- PbCdZnSe3 [P3m1]: AM05 hole conductivity effective mass (directional harmonic mean) 0.627 m_e